First-principles data

Task: estimate the r²SCAN result for Ba3MgRu2O9 (P63/mmc).
Answer: hole eff. mass (ab plane) 6.1 m_e and m_h* along c 2.6 m_e

Task: estimate the r²SCAN+U result for CsUBr₆ (No. 166).
Answer: hole eff. mass (ab plane) 1.2 m_e and m_h* along c 3.0 m_e

Task: estimate the r²SCAN+rVV10 result for K₃As₂Br₆Cl₃ (No. 164).
Answer: hole eff. mass (ab plane) 2.0 m_e and m_h* along c 0.51 m_e

Q: What does r²SCAN+U give for SrV₁₃O₁₈ (No. 1)?
A: The m_h at 23° to [001] is 6.2 m_e and the m_h* (2° from b) is 32 m_e.

Task: estimate the r²SCAN result for olivine Fe₂GeS₄.
Answer: hole effective mass along [010] 4.3 m_e, m_h* along c 8.2 m_e and a-axis hole mass m_h,a 12 m_e

Task: estimate the r²SCAN+rVV10 result for Li₃At₂Cl (No. 44).
Answer: a-axis hole mass m_h,a 0.37 m_e, m_h* along c 2.7 m_e and hole effective mass along [010] 4.6 m_e

Task: estimate the r²SCAN+rVV10 result for Cs₂BeHfS₄ (No. 70).
Answer: a-axis hole mass m_h,a 0.72 m_e, hole effective mass along [010] 1.9 m_e and m_h* along c 21 m_e

Task: estimate the r²SCAN+U result for K₃V₂Br₂F₅ (No. 139).
Answer: hole eff. mass (ab plane) 30 m_e

Task: estimate the r²SCAN+U result for Na₂NiZr(P₂O₇)₂ (No. 1).
Answer: m_h* (6° from b) 7.8 m_e and effective hole mass 27° away from the [101] direction 49 m_e

Task: estimate the r²SCAN+rVV10 result for RbGeBr₂F (No. 11).
Answer: effective hole mass 7° away from the [101] direction 1.8 m_e, hole effective mass along [010] 2.1 m_e and effective hole mass 15° away from the [101̄] direction 11 m_e

Q: What does r²SCAN give for PbP2O6 (P21/c)?
A: The m_h at 4° to [100] is 3.9 m_e, the hole effective mass along [010] is 41 m_e and the hole effective mass at 4° from the normal to the ab plane is 46 m_e.

Q: What does r²SCAN give for rhombohedral CdUO₄?
A: The hole eff. mass (ab plane) is 1.4 m_e and the m_h* along c is 2.3 m_e.

Q: What does r²SCAN+rVV10 give for AuSO₄ (No. 61)?
A: The a-axis hole mass m_h,a is 4.9 m_e, the m_h* along c is 7.7 m_e and the hole effective mass along [010] is 28 m_e.

Task: estimate the r²SCAN+rVV10 result for C10H18N2O3 (P21).
Answer: hole effective mass along [010] 3.3 m_e and effective hole mass 9° away from the [101̄] direction 25 m_e

Q: What does r²SCAN+rVV10 give for C15H15AsMoO3Si (P-1)?
A: The hole effective mass at 18° from the normal to the bc plane is 14 m_e and the effective hole mass 9° away from the [111] direction is 31 m_e.

Q: What does r²SCAN+rVV10 give for Sr₂CaS₃ (No. 164)?
A: The hole eff. mass (ab plane) is 0.93 m_e and the m_h* along c is 0.94 m_e.

Q: What does r²SCAN give for Sr2(AsO4)Br (Pbcm)?
A: The hole effective mass along [010] is 0.64 m_e and the m_h* along c is 49 m_e.

Q: What does r²SCAN give for DyBi2O4Cl (P4/mmm)?
A: The hole eff. mass (ab plane) is 0.97 m_e and the m_h* along c is 1.4 m_e.

Q: What does r²SCAN give for K₂BaP₂O₇ (No. 155)?
A: The hole eff. mass (ab plane) is 20 m_e and the m_h* along c is 26 m_e.

Task: estimate the r²SCAN+rVV10 result for ordered CdTe₀.₅S₀.₅ (No. 160).
Answer: hole eff. mass (ab plane) 0.42 m_e and m_h* along c 3.6 m_e

Task: estimate the r²SCAN result for PON (No. 9).
Answer: hole effective mass at 24° from the normal to the ab plane 1.2 m_e, hole effective mass along [010] 3.6 m_e and effective hole mass 4° away from the [101̄] direction 11 m_e

Q: What does r²SCAN+rVV10 give for Sr₂GeCl₆ (No. 14)?
A: The effective hole mass 2° away from the [101̄] direction is 2.7 m_e, the hole effective mass along [010] is 7.7 m_e and the hole effective mass at 22° from the normal to the bc plane is 8.1 m_e.

Q: What does r²SCAN+U give for NaNdFeWO₆ (No. 4)?
A: The hole effective mass along [010] is 2.6 m_e.

Q: What does r²SCAN+rVV10 give for PtH₁₄C₁₀O₄ (No. 2)?
A: The m_h at 4° to [100] is 0.94 m_e and the hole effective mass m_h* at 4° from the b* axis is 9.9 m_e.

Q: What does r²SCAN give for KLiCdO2 (C2/m)?
A: The hole effective mass along [010] is 0.95 m_e, the m_h at 7° to [100] is 6.9 m_e and the hole effective mass at 7° from the normal to the ab plane is 16 m_e.

Task: estimate the r²SCAN result for orthorhombic Tb₂TiO₅.
Answer: hole effective mass along [010] 1.5 m_e and m_h* along c 1.5 m_e

Task: estimate the r²SCAN+rVV10 result for Sr3Br5Cl (P2/m).
Answer: a-axis hole mass m_h,a 1.1 m_e and hole effective mass along [010] 2.9 m_e

Q: What does r²SCAN+U give for perovskite CoInO₃ (No. 62)?
A: The a-axis hole mass m_h,a is 2.5 m_e, the m_h* along c is 2.5 m_e and the hole effective mass along [010] is 2.9 m_e.

Task: estimate the r²SCAN result for CaCO₃ (No. 62).
Answer: hole effective mass along [010] 1.5 m_e, a-axis hole mass m_h,a 7.5 m_e and m_h* along c 14 m_e

Task: estimate the r²SCAN+rVV10 result for (H₃O)Cl (No. 160).
Answer: hole eff. mass (ab plane) 3.3 m_e and m_h* along c 1.4 m_e

Q: What does r²SCAN+U+rVV10 give for Ba₂CrCl₆ (No. 14)?
A: The m_h at 18° to [100] is 27 m_e, the hole effective mass along [010] is 34 m_e and the hole effective mass at 18° from the normal to the ab plane is 46 m_e.

Q: What does r²SCAN+rVV10 give for Ca3PdSb2 (Pnma)?
A: The hole effective mass along [010] is 0.17 m_e, the a-axis hole mass m_h,a is 2.1 m_e and the m_h* along c is 20 m_e.